First-principles data

With HSE06, we obtain for interstitial Pd (Pdᵢ) in corundum-type gallia (remark: the guest may have taken a host atom's site) a distance from the Pd atom to its nearest neighbour, O (charge +4) of 1.92 Å.